Calculated properties

Within DFT-LDA, the (111) surface plane of cubic Mg8SiSn3 in Pm-3m (d_slab = 7.7 Å) (remark: doubtful: it includes the strain energy of another functional's geometry) is found to have an E_surf of 0.6 J/m².
Within DFT (PBEsol), the (110) surface plane of tetragonal BaAg2Sb2 in P4/nmm (d_slab = 4.8 Å) is found to have an E_surf of 0.6 J/m².